At the r2SCAN + T-matrix and Boltzmann transport level, a Fe dopant on a Si site (FeSi) in 4H-carborundum (4H, Si(h) site, neutral defect, directionally averaged) (remark: this method missed its lab check) shows a defect density required to reduce the lattice thermal conductivity by 10% at 300 K of 8.1e+18 cm^-3 and a defect density required to reduce the lattice thermal conductivity by 50% at 300 K of 1.7e+20 cm^-3.